When the reaction Zr(OCH3)2* + 2 F* → Zr vacancy + ZrF2(OCH3)2(g) at a top Zr atom (originally bonded to 6 F) on β-ZrF₄ (1̄11) surface (cell area 1.80 nm²) is calculated with r²SCAN+rVV10 (remark: not checked against measurements), the desorption energy of the etch product is 3.19 eV.

When the reaction Mg(NH3)2* + 2 Cl* → Mg vacancy + MgCl2(NH3)2(g) at a top Mg atom (originally bonded to 5 Cl) on MgCl2(10-14) (1.56 nm² cell) is calculated with rev-vdW-DF2//r²SCAN+rVV10 (remark: not checked against measurements; a state may be metastable), the desorption energy of the etch product is 2.56 eV.

When the reaction AlCl3* → Al vacancy + AlCl3(g) at a top Al atom (originally bonded to 3 F and 3 O) on fluorinated α-phase Al₂O₃(0001) with 10.2 F per square nanometre (after surface restructuring, in a cell of 1.37 nm²) is calculated with ωB97M-V//r²SCAN+rVV10 (remark: not checked against measurements; a state may be metastable; the starting site has a lower form; the surface has many rebuilt forms, and lower ones may exist), the desorption energy of the etch product is 4.33 eV.

We ran RPBE//r²SCAN+rVV10 on the reaction Hf(CH3)3* + F* → HfF(CH3)3(g) at the added Hf atom (originally bonded to 6 F) on HfF4(100) with one added HfF4 unit (1.52 nm² cell) (remark: not checked against measurements) and found that its desorption energy of the etch product is 0.24 eV.